formula	space group	case	lab value	functional	remark	theoretical Eg [eV]
strontium lead zirconium oxide SrPbZr2O6	Pmm2, No. 25	-	-	PBE0@PBE	-	5.5
GeSi5C2	Pmm2, No. 25	+1% biaxial strain in the (001) plane	-	r²SCAN	doubtful: so small a gap may close between the k-points	0.0
magnesium tin oxide MgSn3O4	P4mm, No. 99	at 1 GPa	-	HSE06@PBE	-	1.4
magnesium titanium silicide MgTi11Si8	P4/m, No. 83	+0.8% biaxial strain in the (001) plane	-	r²SCAN	-	0.0
BN	Fmm2, No. 42	-	BN (hexagonal (α-BN), P63/mmc): band gap 6.0 eV (approximate)	HSE06@PBE	-	4.6
moissanite-6H (SiC)	-	-1.5% uniaxial strain along [0001]	unstrained SiC (α (mainly 6H), P63mc): band gap 2.86 eV (298 K)	HSE	-	2.9
scandium indium aluminum oxide ScIn2AlO6	P-6m2, No. 187	-	-	GGA-PBEsol	-	2.2
HfTaNbN3	P21/m	-0.8% uniaxial strain along [100]	-	GGA-PBEsol	-	0.0